Simulation summary

DFT-LDA run on Cs2GeCl6 (Fm-3m), (111) surface, 11.4 Å film finished: electron affinity = 4.62 eV
HSE run on ordered In0.5Ga0.5P0.5As0.5(11-20) surface (R3m), t_film = 4.1 Å finished: electron affinity = 3.30 eV